[r2SCAN meta-GGA] AgZn₂GaO₄ in I4̄2m: magnitude of e²qQ/h at the O site = 2.84 MHz, highest ν_NQR(O) = 0.838 MHz
[r2SCAN meta-GGA] La4O4Se3 in Amm2: La 5d PDOS per atom integrated over occupied states = 1.3, centroid of the occupied La 5d PDOS (E_VBM = 0) = -3.00 eV, La 4f PDOS per atom integrated over occupied states = 0.2, centroid of the occupied La 4f PDOS (E_VBM = 0) = -2.23 eV, O 2p PDOS per atom integrated over occupied states = 4.7, centroid of the occupied O 2p PDOS (E_VBM = 0) = -2.83 eV
[r2SCAN+U shifted to the HSE06 gap] BaFe₃(PO₄)₃ in Imma: n_∞ = 1.79, high-frequency dielectric constant = 3.20, n at 589 nm = 1.86, Δn(λ → ∞) = 0.048, birefringence at 589 nm = 0.105, threshold energy for direct absorption of 1 per micrometer = 2.61 eV
[r2SCAN meta-GGA] ordered RuAs₀.₅P₁.₅ in Pm: E(VB) − E(VB−1) = 0.21 eV
[r2SCAN+rVV10] KGeBrF₂ in P2₁/m: Bader partial charge averaged over K sites = 0.89 e, Bader partial charge averaged over Ge sites = 1.31 e, Bader partial charge averaged over Br sites = -0.65 e, Bader partial charge averaged over F sites = -0.78 e
[r2SCAN meta-GGA] SrLaAg₂ in P4/mmm: L* (CIELAB colour) = 75, color coordinate a* = 5, b* coordinate in CIELAB colour space = 8, C*_ab = 9
[r2SCAN meta-GGA] LiInGe₂O₆ in C2/c: Bader partial charge averaged over Li sites = 0.91 e, Bader partial charge averaged over In sites = 2.02 e, Bader partial charge averaged over Ge sites = 2.50 e, Bader partial charge averaged over O sites = -1.32 e
[r2SCAN meta-GGA] Y3Ni4Zn2 in C2/m: real part of the dielectric function at 633 nm = -3.0, imaginary part of the relative permittivity at 633 nm = 18
[r2SCAN meta-GGA] Pt₈Cu₂Sb in C2/m: Drude plasma energy ħΩ_p = 3.19 eV, rms Fermi velocity ⟨v_F²⟩^(1/2) = 2.70 ×10⁵ m/s, λ × ρ_0 = 15.8 ×10⁻¹⁶ Ω m², smallest principal plasma frequency = 3.08 eV, plasma frequency along the direction where it is highest = 3.35 eV, resistivity × MFP along the best axis = 14.9 ×10⁻¹⁶ Ω m²
[r2SCAN meta-GGA] TiRh₄Zn₃ in P4/mmm: volume-specific absorption cross-section σ_abs/V of a small sphere in H₂O (400–700 nm) = 10 μm²/μm³, volume-specific absorption cross-section σ_abs/V of a small sphere in H₂O (700–1350 nm) = 5.2 μm²/μm³
[HSE06 hybrid DFT] C14H12N2O4SZn in P-1: calculated E_g = 3.45 eV
[r2SCAN meta-GGA] Mg₂Pd₄Ga₃ in C2/m: ρλ product along the least favorable axis = 15.3 ×10⁻¹⁶ Ω m²
[r2SCAN meta-GGA] CoMn₂Te₄ in C2/m: Co 3d PDOS per atom integrated over occupied states = 7.9, occupied Co 3d band centre relative to E_F = -1.91 eV, Mn 3d PDOS per atom integrated over occupied states = 5.5, occupied Mn 3d band centre relative to E_F = -3.61 eV, Te 5s PDOS per atom integrated over occupied states = 1.9, occupied Te 5s band centre relative to E_F = -11.67 eV
[HSE06 hybrid DFT] Fr₅AgPoO₂ in P4/mmm: calculated E_g^dir = 1.63 eV, calculated band gap including spin-orbit coupling = 1.34 eV, calculated smallest direct gap including spin–orbit coupling (SOC) = 1.36 eV
[r2SCAN meta-GGA] SrNiIO₆ in C2: average spin moment m_s per Ni site including the moments it induces = 1 μB
[r2SCAN meta-GGA] Sr₅Sn₂ in C2/c, Mössbauer hyperfine parameters of 119Sn: isomer shift (IS) at the Sn site relative to CaSnO₃ or SnO₂ = 1.90 mm/s, Sn Mössbauer ΔE_Q = -0.39 mm/s, V_zz at the Sn nucleus = 4.67 ×10²¹ V/m², electric field gradient asymmetry η at the tin nucleus = 0.26
[r2SCAN meta-GGA] Zn₄InAs₃ in R3̄m (remark: metallic, and in good metals electrons carry most of the heat): K/μ = 1.90, compressional wave velocity = 3.54 km s⁻¹, shear wave velocity = 1.97 km s⁻¹, average sound velocity = 2.19 km s⁻¹, T_Debye = 236 K, minimum lattice contribution to the thermal conductivity = 0.54 W/m-K
[r2SCAN meta-GGA] Ti₃AuAl₂ in Cmmm: shear modulus G = 67.9 GPa, Young's modulus of elasticity = 173 GPa, Poisson's ratio (μ) = 0.27, ρ_calc = 6.68 g/cm³, bulk modulus B = 128 GPa, A^U = 1.4
[r2SCAN meta-GGA] CaRh2Al3 in Cmcm: E_f = -0.83 eV per atom
[r2SCAN+rVV10 shifted to the HSE06 gap] RbLiAg₂Cl₄ in I222: a-axis refractive index at 589 nm = 1.88, refractive index along the b axis at 589 nm = 1.86, index of refraction for c-polarized light (589 nm) = 1.80
[r2SCAN meta-GGA] SmMnSbO in P4/nmm: average spin moment m_s per Mn site including the moments it induces = 4.48 μB
[r2SCAN meta-GGA] Nb₅C₂ in C2/c: Nb 4d partial density of states at the Fermi level per eV per Nb atom = 0.66, C 2p partial density of states at the Fermi level per eV per C atom = 0.10
[r2SCAN+rVV10] RhClF₈ in P1̄: minimum chlorine–fluorine bond distance d_min = 1.60 angstrom, minimum rhodium–fluorine bond distance d_min = 1.83 angstrom
[r2SCAN meta-GGA] PbAlTeO₆ in P3̄1c: Te 5s PDOS per atom integrated over occupied states = 0.7, occupied Te 5s band centre relative to E_F = -10.50 eV, Te 5p PDOS per atom integrated over occupied states = 1.3, occupied Te 5p band centre relative to E_F = -6.35 eV, O 2p PDOS per atom integrated over occupied states = 5.0, occupied O 2p band centre relative to E_F = -3.67 eV